## LaPtSn2Si (space group I4mm, #107)
HSE06 results
V/N: 22.8 A^3/atom

## WNb2Ge2Si4 (space group C2/m, #12), +3% uniaxial strain parallel to [001]
MACE-MPA-0 (machine-learned potential) results
V/N: 15.1 A^3/atom

## NpMn2 (space group Fd-3m, #227)
LDA results
remark: doubtful
V/N: 12.9 A^3/atom

## CdGa4Sb4Se (space group R3m, #160), (0001)-plane biaxial strain: -0.8%
r2SCAN results
V/N: 28.5 A^3/atom

## IrPtNi2Al4 (space group I4mm, #107), +3% uniaxial strain parallel to [110]
MACE-MPA-0 (machine-learned potential) results
V/N: 13.3 A^3/atom

## SrIn2SnO6 (space group R-3, #148), (0001)-plane biaxial strain: +0.5%
r2SCAN results
V/N: 15.8 A^3/atom

## Hg3SSe2 (space group P3m1, #156), +1% uniaxial strain parallel to [0001]
MACE-MPA-0 (machine-learned potential) results
V/N: 29.8 A^3/atom

## Zn4HgSeTe4 (space group P1, #1), (001)-plane biaxial strain: +2.4%
PET-MAD-S 1.6+D3(BJ) (machine-learned potential) results
V/N: 28.7 A^3/atom